First-principles data

1. SrGe2S3 (space group P-3m1, No. 164): r2SCAN calculated density 4.047 g/cm3, ⟨d_NN⟩ 2.794 Å, a-axis length 3.993 Å, length of lattice vector c 9.779 Å, average distance from the S site to its 6 nearest neighbors 2.826 Å
2. CsAgSe (space group P63/mmc, No. 194): LDA (remark: without LO-TO splitting) top zone-centre optical mode 175 cm^-1
3. CuSiSO2 (space group Pmc21, No. 26), at 4 GPa: rVV10 (remark: without LO-TO splitting) top zone-centre optical mode 915 cm^-1
4. K2CdTiO4 (space group I-4, No. 82): PBEsol conduction-band effective mass 0.67 m₀